formula	symmetry	case	method	remark	result
ordered Zr<sub>0.5</sub>Ti<sub>0.5</sub>Se<sub>2</sub>	C2, #5	-	HSE12s+SOC	-	calculated band gap 0.40 eV
ScCsSSe	R3m, #160	-	DFT (PBEsol)	-	lowest optical phonon at the zone centre (negative if imaginary) 65.39 cm⁻¹; mean electronic relative permittivity 6.622; long-wavelength refractive index (mean over directions) 2.573; birefringence (extraordinary less ordinary index) -0.297
CaSiF6	R-3	+1% uniaxial strain along [0001]	SevenNet-l3i5+D3(BJ) (machine-learned potential)	-	volume 13.5 Å³/atom
CsHF2	P63/mmc	-	DFT (PBEsol)	-	mean electron effective mass 0.56 m_e
Ir<sub>3</sub>Ba<sub>2</sub>O<sub>8</sub>	C2/m, #12	-	v2-sregTM	-	density of states within about 0.4 eV of the Fermi level 0.467 states/eV per atom
ZnNaRb<sub>2</sub>F<sub>6</sub>	Fm-3m, #225	-	PET-MAD-S 1.6 (machine-learned potential)	-	bulk modulus 45 GPa
BiK<sub>5</sub>O<sub>5</sub>	C2/m, #12	-	r2SCAN meta-GGA	doubtful	hole mass (harmonic mean over directions) 7.570 m_e
ordered Sn<sub>0.125</sub>Si<sub>0.875</sub>	I-42m, #121	-	DFT-LDA	-	volume 21.2 Å³/atom
FeCoAl2	P4/mmm	P4/mmm order with 67% unlike pairs	BEEF-vdW	doubtful: it includes the strain energy of another functional's geometry	energy relative to the P4/mmm order with 33% unlike pairs -4.861 meV/atom
C<sub>14</sub>H<sub>18</sub>Br<sub>2</sub>At<sub>2</sub>N<sub>2</sub>	P-1, #2	+1.5% axial strain along [100] at fixed cross-section	HSE06 hybrid DFT	-	calculated smallest direct gap 3.533 eV
MoV<sub>2</sub>Ge<sub>2</sub>	P4/mbm, #127	-	AM05	-	volume 14.1 Å³/atom
IrCr<sub>2</sub>	Fd-3m, #227	-	r2SCAN meta-GGA	-	density of states within about 0.2 eV of the Fermi level 0.679 states/eV per atom